{"compound": "LiBiCl2Br2", "space_group": "Cmmm", "method": "PBE+D3(BJ)", "ε(0)": 19.4}
{"compound": "ordered Ba0.25Sr0.75S", "space_group": "Pm-3m", "method": "PBE", "ε(0)": 13.9}
{"compound": "ordered SrTe0.5S0.5", "space_group": "P4/mmm", "method": "PBEsol", "ε(0)": 18.8}
{"compound": "Li4Zn4AsP3", "space_group": "P-43m", "method": "PBE", "remark": "doubtful", "ε(0)": 16.9}
{"compound": "Mg2HfZrO6", "space_group": "R3", "method": "PBE", "ε(0)": 15.7}
{"compound": "InGa2N3", "space_group": "Cmc2_1", "method": "PBEsol", "remark": "doubtful", "ε(0)": 11.9}
{"compound": "BaPbTi2O6", "space_group": "R3m", "method": "PBE", "ε(0)": 104.6}
{"compound": "Sc4InN5", "space_group": "Immm", "method": "PBEsol", "remark": "doubtful", "ε(0)": 46.4}
{"compound": "ScCu2InO4", "space_group": "C2/m", "method": "PBEsol", "remark": "doubtful", "ε(0)": 11.3}
{"compound": "HfTiZr2O8", "space_group": "C222", "method": "PBEsol", "ε(0)": 21.6}
{"compound": "rock-salt gallium nitride", "space_group": "Fm-3m", "method": "PBEsol", "remark": "doubtful", "ε(0)": 57.4, "expt.": "GaN (P63mc): static permittivity = 9 (300 K)"}
{"compound": "Al6Sb2PAs3", "space_group": "P31m", "method": "PBEsol", "remark": "doubtful", "ε(0)": 12.3}
{"compound": "ordered CsBr0.5Cl0.5", "space_group": "P4/mmm", "method": "PBEsol", "ε(0)": 9.0}
{"compound": "ordered Sn0.5Si0.5C", "space_group": "P-4m2", "method": "PBE", "remark": "doubtful", "ε(0)": 12.5}
{"compound": "GaAlInB5N8", "space_group": "Pm", "method": "r2SCAN", "ε(0)": 12.2}
{"compound": "YInAlGaO6", "space_group": "R3", "method": "PBEsol", "ε(0)": 16.2}